Calculated properties

When Fe2CoNi (P4/mmm) (at 2.5 GPa) is calculated with PBEsol, the lattice constant a is 2.874 Å, the lattice constant c is 15.76 Å, the density is 8.773 g/cm³, the mean distance to the nearest neighbour is 2.416 Å, the shortest distance from Fe to its first shell of neighbours is 2.404 Å and the longest distance from Fe to its first shell of neighbours is 2.874 Å.
We ran r²SCAN on SiMo4Ge7 (Pm) (+1.5% biaxial strain in the (001) plane) and found that its volume is 16 Å³/atom.